Computed values

RPBE//rev-vdW-DF2 predicts that the reaction MoOF4* → MoOF3* + F* on Mo(110) precovered with 14.3 Zn per nm² (1.12 nm² cell) (remark: DFT didn't follow the whole path; it binds differently on the clean surface) has an energy of the transition state less that on the clean surface, both relative to the gas of 1.97 eV.
RPBE//rev-vdW-DF2 gives the reaction Ru(C6H6)(tmm)* → Ru(cyclo[CCHCHCHCHCH])(tmm)* + H* on Ru(0001) precovered with 7.5 NH per nm² (1.59 nm² cell, tmm: trimethylenemethane) (remark: the layer has a lower arrangement that the search missed; the barrier may be too high, as the path starts above the reactants' lowest state) an energy of the transition state less that on the clean surface, both relative to the gas of 0.78 eV.
RPBE//rev-vdW-DF2 gives the conversion of Rh(acac)(CO)2* to co-adsorbed Rh(CO)2* and acac* on Rh(211) covered beforehand with 7.9 NH per nm² (1.78 nm² cell, acac: acetylacetonate) (remark: DFT didn't follow the whole path; it binds differently on the clean surface) an energy of the transition state less that on the clean surface, both relative to the gas of 2.56 eV.
RPBE//rev-vdW-DF2 gives the reaction Ir(C2H4)2(acac)* → Ir(CH3C(O)CC(CH3)O)(C2H4)2* + H* on Ir(211) precovered with 6.6 CH3 per nm² (1.82 nm² cell, acac: acetylacetonate) (remark: the barrier may be far too high, as the path may not begin at the reactant's lowest pose; DFT didn't follow the whole path; it binds differently on the clean surface) an energy of the transition state less that on the clean surface, both relative to the gas of 4.45 eV.
optB88-vdW//rev-vdW-DF2 predicts that the surface step AlH(CH3)2(ads) → AlH(CH3)(ads) + CH3(ads) on Al-terminated θ-CuAl2(001) with a preadsorbed hfac coverage of 2.2 nm⁻² (1.83 nm² cell, hfac: hexafluoroacetylacetonate) (remark: the same calculation in rev-vdW-DF2 missed its lab check on clean surfaces' barriers; counts from the reactant's rearranged layer; the search may have missed a lower arrangement of the layer; the clean surface's cell may differ in width) has an energy of the transition state less that on the clean surface, both relative to the gas of 0.01 eV.
r²SCAN+rVV10//rev-vdW-DF2 predicts that the reaction AlH(CH3)2* → AlH(CH3)* + CH3* on Al/Sc-terminated Al3Sc(111) precovered with 2.5 (MeCp) per nm² (A = 2.03 nm²) (remark: the same calculation in rev-vdW-DF2 missed its lab check on clean surfaces' barriers; the surface itself rearranges; may include a further rebuilding of the surface; the clean surface's cell may differ in width) has an energy of the transition state less that on the clean surface, both relative to the gas of 0.47 eV.
optB88-vdW//rev-vdW-DF2 gives the reaction Si2H6* → 2 SiH3* on Co/Si-terminated CoSi(100) precovered with 3.2 Me-amd per nm² (1.56 nm² cell, Me-amd: N,N'-dimethylacetamidinate) (remark: the same calculation in rev-vdW-DF2 missed its lab check on clean surfaces' barriers; the layer has a lower arrangement that the search missed; the saddle has no imaginary mode on a rigid slab; the clean surface's cell may differ in width) an energy of the transition state less that on the clean surface, both relative to the gas of 1.05 eV.